Computed values

Compound	Symmetry	Method	Result	observed
KAl(SeO4)2	P-3	r²SCAN	calculated density 3.44 g/cc; energy relative to the most stable decomposition products -40 meV/atom; energy of cohesion 4.18 eV/atom	-
Hf2ZrSe6	P-31m	r²SCAN	calculated density 6.38 g/cc; energy relative to the most stable decomposition products 0 meV/atom; energy of cohesion 5.29 eV/atom	-
Zn4Mg2Lu	I4/mmm	PBE	calculated density 6.26 g/cc; energy relative to the most stable decomposition products 47 meV/atom; energy of cohesion 1.84 eV/atom; N(E_F) 0.33 per eV per atom	-
Sn4AuCuNi2	P-3m1	PBEsol	calculated density 9.67 g/cc; N(E_F) 0.42 per eV per atom	-
TlPtZrLi	F-43m	r2SCAN+rVV10	calculated density 11.88 g/cc; energy of cohesion 4.67 eV/atom	-
Rb2Pt	P63/mmc	r2SCAN+rVV10	calculated density 6.28 g/cc; energy relative to the most stable decomposition products 148 meV/atom; energy of cohesion 2.56 eV/atom	-
ThSbTe	P4/nmm	r2SCAN+rVV10	calculated density 8.94 g/cc; energy relative to the most stable decomposition products -50 meV/atom; energy of cohesion 5.11 eV/atom; N(E_F) 0.41 per eV per atom	-
B1 sodium chloride	-	r2SCAN+rVV10	calculated density 2.25 g/cc; energy relative to the most stable decomposition products -508 meV/atom; energy of cohesion 3.37 eV/atom	density 2.17 g/cm³ (halite, 298 K), cohesive energy 3.3 eV per atom
CuSc2	I4/mcm	r²SCAN	calculated density 4.23 g/cc; energy relative to the most stable decomposition products 86 meV/atom; energy of cohesion 4.10 eV/atom; N(E_F) 0.81 per eV per atom	-
In2Lu	P6/mmm	r²SCAN	calculated density 9.31 g/cc; energy of cohesion 3.46 eV/atom; N(E_F) 0.382 per eV per atom	-
NaBI4	Cmcm	r2SCAN+rVV10	calculated density 4.07 g/cc; energy relative to the most stable decomposition products 79 meV/atom; energy of cohesion 2.68 eV/atom	-
SrIn4P	Cmcm	r²SCAN	calculated density 5.70 g/cc; energy relative to the most stable decomposition products 100 meV/atom; energy of cohesion 2.86 eV/atom; N(E_F) 0.35 per eV per atom	-